DFT results

Task: estimate the r²SCAN+rVV10 result for Cs2NdTbS4 (space group P-3m1).
Answer: NN Tb–S separation 2.79 angstrom, NN Nd–S separation 2.85 angstrom and NN Cs–S separation 3.47 angstrom

Task: estimate the r²SCAN+rVV10 shifted to the HSE06 gap result for Pb2Bi2Se2S3 (space group P-3m1).
Answer: n_∞ 3.78, clamped-ion dielectric permittivity ε(∞) 14.3, refractive index n (λ = 589 nm) 4.68, optical birefringence (λ → ∞) 0.118, birefringence (λ = 589 nm) 0.471 and optical absorption edge at 1 μm⁻¹ (direct transitions only) 1.46 eV

Q: What does r²SCAN+rVV10 give for Cs2KTl3Cl6 (space group C2/m, #12)?
A: The enthalpy of formation is -1.73 eV per atom.

Task: estimate the r2SCAN result for HfZrPd2Cu2In2 (space group P-4m2).
Answer: 450 nm reflectance 38 %, 550 nm reflectance 40 %, 633 nm reflectance 49 % and 650 nm reflectance 51 %

Q: What does r²SCAN shifted to the HSE06 gap give for HoYCu2O4 (space group P-3m1, #164) (remark: 4f levels left out)?
A: The optical absorption edge at 1 μm⁻¹ (direct transitions only) is 4.06 eV, the calculated absorption onset relative to the band gap is 0.11 eV, the optical absorption edge at 10 μm⁻¹ (direct transitions only) is 4.11 eV, the absorption coefficient at 589 nm from direct transitions is 0.00 per μm and the photovoltaic efficiency limit of a 0.5 μm film from direct optical transitions is 0.0 %.

Q: What does r2SCAN give for EuHfF7 (space group P2_1, #4)?
A: The energy above the ground-state hull is 18 meV/atom, the crystal binding energy relative to isolated atoms is 5.66 eV per atom, the theoretical density is 5.35 g cm⁻³ and the spin-orbit-corrected formation energy per atom is -4.029 eV per atom.

Q: What does r²SCAN shifted to the HSE06 gap give for Cs2Sb4O11 (space group C2/m)?
A: The principal index of refraction at λ = 589 nm with vibration direction 21° from c is 1.82, the n (E ∥ b, λ = 589 nm) is 1.83 and the RI at 589 nm (vibration direction 27° from a) is 1.84.

Task: estimate the r2SCAN result for NaInMo2O8 (space group P-1).
Answer: oxygen 2p occupation number per atom 4.8 and occupied O 2p band center relative to the valence band maximum -1.71 eV

Q: What does r2SCAN give for Ca2NiPd2 (space group Immm, #71)?
A: The bulk modulus B_0 is 78 GPa.

Q: What does r2SCAN give for Au2Zn3 (space group P-3m1, #164)?
A: The ρλ along the worst axis is 10.7 ×10⁻¹⁶ Ω m².

Q: What does r2SCAN give for Ca2Rh4GeSb3 (space group P-4m2, #115)?
A: The unscreened intraband plasma energy is 3.86 eV, the minimum unscreened plasma energy over polarizations is 2.51 eV, the lowest plasmon energy ħω_pl is 16.09 eV, the localised surface plasmon Q factor (−ε_1/ε_2) for 633 nm light is 0.55, the solar absorptance α_s (opaque) is 41 % and the visible light transmittance of a 10 nm film is 41 %.

Q: What does r2SCAN give for GdNiGe2 (space group Cmcm, #63)?
A: The NN Ni–Ge separation is 2.30 angstrom and the NN Gd–Ge separation is 3.13 angstrom.

Task: estimate the r²SCAN shifted to the HSE06 gap result for Ba2MgSeO6 (space group Fm-3m, #225).
Answer: absorption coefficient at 589 nm from direct transitions 0.00 per μm and photovoltaic efficiency limit of a 0.5 μm film from direct optical transitions 3.1 %

Task: estimate the r²SCAN+U+rVV10 result for FeAl2Br8 (space group C2/m, #12).
Answer: enthalpy of formation -1.13 eV per atom

Q: What does r2SCAN give for SrTiRhP2 (space group I-4m2, #119)?
A: The density of electronic states at ε_F is 0.40 per eV per atom.

Task: estimate the r²SCAN+rVV10 result for ordered Mg0.25Hg0.75Se (space group P-43m, #215).
Answer: ΔE(VB1–VB2) 0.00 eV